DFT results

DFT (r2SCAN) predicts that Br4O12Pb6Te4 in No. 12 (remark: has imaginary modes; without LO-TO splitting) has a top zone-centre optical mode of 746 cm⁻¹.

DFT (r2SCAN) gives YNi5 in P6/mmm (remark: without LO-TO splitting) a top zone-centre optical mode of 317 cm⁻¹.

DFT (r2SCAN) predicts that Hg2O7Sb2 in No. 227 (remark: without LO-TO splitting) has a top zone-centre optical mode of 810 cm⁻¹.

DFT (r2SCAN) predicts that SrCa3IrO6 (strontium calcium iridium oxide) in No. 5 (remark: without LO-TO splitting) has a top zone-centre optical mode of 637 cm⁻¹.

r2SCAN+rVV10 predicts that CsHNaP in No. 156 (remark: without LO-TO splitting) has a top zone-centre optical mode of 2235 cm⁻¹.

r2SCAN+rVV10 gives NaInBr4 (sodium indium bromide) in No. 19 (remark: without LO-TO splitting) a top zone-centre optical mode of 245 cm⁻¹.

DFT (r2SCAN) gives beta-AlCaF6Na (remark: without LO-TO splitting) a top zone-centre optical mode of 635 cm⁻¹.

DFT (r2SCAN) predicts that BaMnPtO6 (barium manganese platinum oxide) in No. 149 (remark: without LO-TO splitting) has a top zone-centre optical mode of 673 cm⁻¹.

DFT (r2SCAN) gives AgCu2F8Si in No. 2 (remark: without LO-TO splitting) a top zone-centre optical mode of 727 cm⁻¹.

r2SCAN+U predicts that barbosalite (Fe3H2O10P2) (remark: without LO-TO splitting) has a top zone-centre optical mode of 3470 cm⁻¹.

DFT (r2SCAN) gives Na6(PO4)2·H2O in No. 15 (remark: without LO-TO splitting) a top zone-centre optical mode of 3241 cm⁻¹.

DFT (r2SCAN) gives La2CuPdO6 (lanthanum copper palladium oxide) in No. 14 (remark: has imaginary modes; without LO-TO splitting) a top zone-centre optical mode of 556 cm⁻¹.

DFT (r2SCAN) predicts that CaSn2F6 in C2/c (remark: without LO-TO splitting) has a top zone-centre optical mode of 442 cm⁻¹.

r2SCAN+U predicts that MoO8P2Sn in No. 12 (remark: has imaginary modes; without LO-TO splitting) has a top zone-centre optical mode of 1173 cm⁻¹.

DFT (r2SCAN) gives CuHo2O14S2Te2 in No. 2 (remark: without LO-TO splitting) a top zone-centre optical mode of 1188 cm⁻¹.

DFT (r2SCAN) predicts that SrCa2S3 (strontium calcium sulfide) in No. 71 (remark: without LO-TO splitting) has a top zone-centre optical mode of 257 cm⁻¹.

r2SCAN+rVV10 predicts that Rb2PdP2 (rubidium palladium phosphide) in No. 63 (remark: without LO-TO splitting) has a top zone-centre optical mode of 503 cm⁻¹.

DFT (r2SCAN) predicts that F14K4Sb2Sn in No. 2 (remark: without LO-TO splitting) has a top zone-centre optical mode of 557 cm⁻¹.

DFT (r2SCAN) predicts that Ca2VN3 (calcium vanadium nitride) in No. 36 (remark: has imaginary modes; without LO-TO splitting) has a top zone-centre optical mode of 879 cm⁻¹.

r2SCAN+rVV10 predicts that Sn3F8 (tin fluoride) in No. 14 (remark: without LO-TO splitting) has a top zone-centre optical mode of 581 cm⁻¹.

DFT (r2SCAN) predicts that O12P4SnZn in No. 15 (remark: has imaginary modes; without LO-TO splitting) has a top zone-centre optical mode of 1306 cm⁻¹.

r2SCAN+rVV10 predicts that InNbF5 (indium niobium fluoride) in No. 74 (remark: has imaginary modes; without LO-TO splitting) has a top zone-centre optical mode of 607 cm⁻¹.

PBEsol+U predicts that As2O6Pd in No. 162 (remark: without LO-TO splitting) has a top zone-centre optical mode of 723 cm⁻¹.

DFT (r2SCAN) predicts that ZnPt2RhO6 (zinc platinum rhodium oxide) in No. 65 (remark: has imaginary modes; without LO-TO splitting) has a top zone-centre optical mode of 736 cm⁻¹.